DFT results

DFT (r2SCAN) run on Ir2InO6 in P-31m finished: electronic density of states near the Fermi level (within about 0.4 eV) = 0.478 states/eV per atom, spin polarization P close to the Fermi level = -45.10 %, maximum spin magnetic moment on a single atom = 0.743 Bohr magnetons